PdCu2Be6 [R-3m]
functional: r²SCAN+rVV10
total magnetic moment per atom: 0.00 μB/atom

BaLaSiN₃ [Cmce], (010)-oriented surface
functional: DFT-r2SCAN
surface energy per unit area: 0.62 J m-2

BaBeO₂ [I4̄2d]
functional: DFT-r2SCAN
incompressibility: 124 GPa

Ta₃Zn₂N₂ [P6₃/mmc]
functional: DFT-r2SCAN
mass density: 12.69 g cm⁻³
cohesive energy (E_coh): 5.87 eV atom⁻¹
density of states at the Fermi level: 0.577 per eV per atom

W₂AlB₂ [P4₂/nmc]
functional: DFT-r2SCAN
mean atomic volume: 11.1 Å³ per atom

Li₃Pr₂(BO₃)₃ [P2₁/c]
functional: DFT-HSE06
remark: 4f levels left out
theoretical bandgap energy: 6.41 eV

ZnInSbTe [Pmn2₁]
functional: r²SCAN+rVV10
mean atomic volume: 31.4 Å³ per atom

KSc₄Zr₄Nb₂C₉F₂ [R3̄m]
functional: r²SCAN+rVV10
ΔHf: -1.26 eV atom⁻¹

BaSbF₇ [P1̄]
functional: DFT-r2SCAN
ΔHf: -3.14 eV atom⁻¹

aragonite-type neodymium orthoborate
functional: DFT-HSE06
remark: 4f levels left out
theoretical Eg (direct): 6.39 eV

NaLi5Co8Al10 [P4mm]
functional: DFT-PBEsol
mean atomic volume: 14.2 Å³ per atom

Cd₂ZnTe₃ [Cc]
functional: G0W0 with spin-orbit coupling
theoretical bandgap energy: 1.74 eV